DFT results

In$_{2}$ZnTe$_{2}$Se$_{2}$ (space group C2) by HSE06 -> ⟨d⟩ from the Te site to its 3 NNs 2.749 Å
indium monotelluride (space group C2/m) by r2SCAN+D3(BJ) -> ⟨d⟩ from the Te site to its 3 NNs 2.855 Å
HfSnTe4 (space group C2/m, No. 12) by r2SCAN+D3(BJ) -> ⟨d⟩ from the Te site to its 3 NNs 2.927 Å
TiZr$_{3}$P$_{2}$Te$_{4}$ (space group Pm) by r2SCAN+D3(BJ) -> ⟨d⟩ from the Te site to its 3 NNs 2.868 Å
SnPt3Te8 (space group C2/m) by r2SCAN+D3(BJ) -> ⟨d⟩ from the Te site to its 3 NNs 2.764 Å
zirconium ditelluride (space group C2/m) by r2SCAN -> ⟨d⟩ from the Te site to its 3 NNs 2.901 Å